First-principles data

Task: estimate the RPBE//rev-vdW-DF2 result for Mo((CH3)3CNH2)N adsorbed on Mo/N-terminated β-Mo2N(001) (remark: the same calculation in rev-vdW-DF2 missed its lab check).
Answer: formation energy (against Mo(s), CH4(g), NH3(g) and H2(g)) 4.00 eV

Task: estimate the r2SCAN+rVV10 result for the ligand transfer F* + SiHCl(CH3)2 → Cl* + SiHF(CH3)2, which hands Cl to a top Hf atom (originally bonded to 5 F and 3 O) on fluorinated (-111)-oriented slab of monoclinic HfO2 with 18.3 × 10¹⁴ fluorine atoms per cm² (1.31 nm² slab cell) (remark: the starting site has a lower form; the surface is metastable, as it has a lower form).
Answer: zero-point correction to the activation barrier (from the adsorbed state) -0.02 eV, zero-point correction to the transition-state energy (relative to the separated reactants) 0.03 eV and zero-point correction to the adsorption energy before reaction 0.04 eV